Simulation summary

trigonal Al5 Co1 Ni4 in P3m1 by DFT-HSE06 (remark: doubtful: it includes the strain energy of another functional's geometry) → E_f -0.20 eV per atom
monoclinic ordered PbZnS0.5Te1.5 in C2/m by DFT (LDA) (remark: doubtful: it includes the strain energy of another functional's geometry) → E_f -0.21 eV per atom
Li2WS4 in I-42m by rev-vdW-DF2 → E_f -0.94 eV per atom
tetragonal Eu1 Ge2 Ni1 Sn1 in I4mm by SevenNet-l3i5 (machine-learned potential) → E_f -0.50 eV per atom
orthorhombic Bi1 Ga2 Sr2 in Cmmm by DFT-PBEsol → E_f -0.58 eV per atom
trigonal Pt1 Se1 Te1 in P-3m1 by rev-vdW-DF2 → E_f -0.32 eV per atom
rhombohedral C2 Si1 Ti1 in R3m by MACE-MPA-0 (machine-learned potential) (remark: doubtful: it includes the strain energy of another functional's geometry) → E_f 0.35 eV per atom
orthorhombic Al6 Hf2 Ta3 in Cmmm by LAK (remark: doubtful: it includes the strain energy of another functional's geometry) → E_f -0.29 eV per atom
triclinic Al1 Cu1 S1 Te1 in P1 by vdW-DF-cx (remark: doubtful: it includes the strain energy of another functional's geometry) → E_f -0.47 eV per atom
trigonal Ge1 Pb1 S3 in P-31m by DFT-HSE06 (remark: doubtful: it includes the strain energy of another functional's geometry) → E_f -0.22 eV per atom
RbLiWO4 in P63 by TPSS → E_f -2.20 eV per atom
tetragonal Ba6 Bi3 O2 in I4/mmm by DFT-PBEsol → E_f -1.57 eV per atom
tetragonal Mo2 Ni1 Rh1 in P4/mmm by r2SCAN+rVV10 → E_f -0.04 eV per atom
tetragonal Cu8 Nb1 Ti1 in P4/m by MACE-MPA-0 (machine-learned potential) → E_f 0.03 eV per atom
orthorhombic Co5 Cu3 in Pmm2 by BEEF-vdW (remark: doubtful: it includes the strain energy of another functional's geometry) → E_f 0.16 eV per atom
tetragonal N1 Sc4 Ti2 in I4/mmm by PET-OMat-S (machine-learned potential) → E_f -0.17 eV per atom
rhombohedral C1 Ga1 W2 in R3m by SOGGA11 → E_f -0.02 eV per atom
orthorhombic Ba2 Li1 Sr2 Zn1 in Amm2 by DFT-PBEsol → E_f -0.04 eV per atom
tetragonal Ag1 Ca1 Co1 Si2 in I-4m2 by DFT-r2SCAN → E_f -0.30 eV per atom
Ba3IrO6 in Fm-3m by MACE-MPA-0 (machine-learned potential) → E_f -2.06 eV per atom
orthorhombic Ba1 Cd1 La1 Sr1 Te4 in Imma, Imma site ordering, fraction of unlike pairs = 100% by r2SCAN+SOC (remark: doubtful: it includes the strain energy of another functional's geometry) → E_f -1.52 eV per atom
tetragonal Ru4 V5 W1 in P4/mmm by MS1 (remark: doubtful: it includes the strain energy of another functional's geometry) → E_f -0.31 eV per atom
orthorhombic ordered In0.8Al0.2P0.2As0.8 in Imm2 by TPSS (remark: doubtful: it includes the strain energy of another functional's geometry) → E_f -0.26 eV per atom
rhombohedral Al5 Ga1 In1 Sb7 in R3m by DFT-r2SCAN → E_f -0.25 eV per atom